{"compound": "Rb2CaBr4", "space_group": "C2/m", "system": "(010) surface, 10.8 Å film", "method": "r2SCAN", "ionization energy [eV]": 6.13}
{"compound": "TeAsI", "space_group": "P21/m", "system": "2D form, layer number N = 1", "method": "HSE06+D3", "ionization energy [eV]": 5.83}
{"compound": "MgHg4SeTe4 (100) surface", "space_group": "Imm2", "system": "thickness t = 4.6 Å", "method": "PBEsol", "ionization energy [eV]": 5.11}
{"compound": "Sr-Au-Bi compound SrAuBi", "space_group": "P63mc", "system": "(11-20) facet, thickness t = 7.2 Å", "method": "mTASK", "ionization energy [eV]": 3.19}
{"compound": "In2PAs (100) surface", "space_group": "Pca21", "system": "thickness t = 10.9 Å", "method": "r2SCAN", "ionization energy [eV]": 5.17}
{"compound": "Sr2ZnNAs (100) surface", "space_group": "P21/m", "system": "thickness t = 19.5 Å", "method": "PBEsol", "ionization energy [eV]": 2.21}
{"compound": "indium aluminum nitride In4AlN5", "space_group": "I-4m2", "system": "(100) facet, thickness t = 5.1 Å", "method": "PBEsol", "remark": "doubtful: the cells may differ in a second way, such as a distortion that only some of them made, so their differences needn't come from the stated change", "ionization energy [eV]": 5.12}
{"compound": "tin silicide Sn2Si5", "space_group": "C2/m", "system": "(100) facet, d_slab = 16.4 Å, hydrogen termination", "method": "HISS", "ionization energy [eV]": 4.96}